## oxygen vacancy in amorphous In–Ga–Zn–O (In:Ga:Zn = 1:3:6), 154-atom model no. 8
HSE06 (relaxed in HSE06) + transition-state theory with r²SCAN prefactors results
remark: a learned potential made the glass; not checked against measurements
log10 of the defect's diffusivity in cm²/s (at 100 °C, Fermi level at the conduction band minimum, with trapping at charge 0): -17.0
log10 of the defect's diffusivity in cm²/s (at 200 °C, Fermi level at the conduction band minimum, with trapping at charge 0): -13.8
log10 of the defect's diffusivity in cm²/s (at 300 °C, Fermi level at the conduction band minimum, with trapping at charge 0): -11.6
log10 of the defect's diffusivity in cm²/s (at 400 °C, Fermi level at the conduction band minimum, with trapping at charge 0): -10.1

## germanium (No. 227), tensile loading in the [100] direction, uniaxial stress state
DFT (r2SCAN) results
remark: this method missed its lab check
ideal tensile strength (first peak of the true stress): 18.1 GPa
ratio of the ideal strength to the Young's modulus: 0.178